DFT results

Task: estimate the DFT-r2SCAN result for Y$_2$Pd$_2$Zn$_3$ (C2/m).
Answer: reflectance (λ = 450 nm) 51 %, reflectance (λ = 550 nm) 60 %, reflectance (λ = 633 nm) 63 % and reflectance (λ = 650 nm) 63 %

Q: What does DFT-r2SCAN give for Rh2AuZn3 (P4/mmm)?
A: The reflectance (λ = 450 nm) is 53 %, the reflectance (λ = 550 nm) is 58 %, the reflectance (λ = 633 nm) is 61 % and the reflectance (λ = 650 nm) is 61 %.

Task: estimate the DFT-r2SCAN result for Mg$_2$Ag$_3$In (C2/c).
Answer: reflectance (λ = 450 nm) 75 %, reflectance (λ = 550 nm) 78 %, reflectance (λ = 633 nm) 77 % and reflectance (λ = 650 nm) 77 %

Task: estimate the DFT-r2SCAN result for LaNiAs2 (I-4m2).
Answer: reflectance (λ = 450 nm) 38 %, reflectance (λ = 550 nm) 47 %, reflectance (λ = 633 nm) 44 % and reflectance (λ = 650 nm) 45 %

Q: What does DFT-r2SCAN give for SrMgAu$_4$Sn$_2$ (R$\bar{3}$m)?
A: The reflectance (λ = 450 nm) is 62 %, the reflectance (λ = 550 nm) is 63 %, the reflectance (λ = 633 nm) is 67 % and the reflectance (λ = 650 nm) is 68 %.

Q: What does DFT-r2SCAN give for La$_3$MgIr$_2$ (Ibam)?
A: The reflectance (λ = 450 nm) is 38 %, the reflectance (λ = 550 nm) is 40 %, the reflectance (λ = 633 nm) is 51 % and the reflectance (λ = 650 nm) is 53 %.

Task: estimate the DFT-r2SCAN result for BaNi$_2$P$_4$ (Fddd).
Answer: reflectance (λ = 450 nm) 41 %, reflectance (λ = 550 nm) 43 %, reflectance (λ = 633 nm) 42 % and reflectance (λ = 650 nm) 42 %

Q: What does DFT-r2SCAN give for LiTh$_2$Si$_2$ (P4/mbm)?
A: The reflectance (λ = 450 nm) is 57 %, the reflectance (λ = 550 nm) is 55 %, the reflectance (λ = 633 nm) is 54 % and the reflectance (λ = 650 nm) is 54 %.

Q: What does DFT-r2SCAN give for Sr$_2$AgZn$_3$ (Imm2)?
A: The reflectance (λ = 450 nm) is 69 %, the reflectance (λ = 550 nm) is 67 %, the reflectance (λ = 633 nm) is 66 % and the reflectance (λ = 650 nm) is 66 %.

Task: estimate the DFT-r2SCAN result for CaMg$_6$Al (Amm2).
Answer: reflectance (λ = 450 nm) 82 %, reflectance (λ = 550 nm) 81 %, reflectance (λ = 633 nm) 82 % and reflectance (λ = 650 nm) 82 %

Task: estimate the DFT-r2SCAN result for Sc$_6$Sn$_2$As (P$\bar{6}$2m).
Answer: reflectance (λ = 450 nm) 41 %, reflectance (λ = 550 nm) 45 %, reflectance (λ = 633 nm) 47 % and reflectance (λ = 650 nm) 47 %

Q: What does DFT-r2SCAN give for CaAu3Sb2 (Immm)?
A: The reflectance (λ = 450 nm) is 54 %, the reflectance (λ = 550 nm) is 64 %, the reflectance (λ = 633 nm) is 64 % and the reflectance (λ = 650 nm) is 64 %.

Task: estimate the DFT-r2SCAN result for DyRhGe (Pnma).
Answer: reflectance (λ = 450 nm) 43 %, reflectance (λ = 550 nm) 47 %, reflectance (λ = 633 nm) 43 % and reflectance (λ = 650 nm) 42 %

Q: What does DFT-r2SCAN give for Ca$_2$LaZn$_2$Ga$_2$ (R$\bar{3}$m)?
A: The reflectance (λ = 450 nm) is 49 %, the reflectance (λ = 550 nm) is 52 %, the reflectance (λ = 633 nm) is 58 % and the reflectance (λ = 650 nm) is 58 %.

Q: What does DFT-r2SCAN give for BaLaZn$_{10}$ (Pmmm)?
A: The reflectance (λ = 450 nm) is 65 %, the reflectance (λ = 550 nm) is 66 %, the reflectance (λ = 633 nm) is 62 % and the reflectance (λ = 650 nm) is 61 %.

Q: What does DFT-r2SCAN give for Mg$_5$GaSn$_6$ (Cmmm)?
A: The reflectance (λ = 450 nm) is 78 %, the reflectance (λ = 550 nm) is 79 %, the reflectance (λ = 633 nm) is 78 % and the reflectance (λ = 650 nm) is 78 %.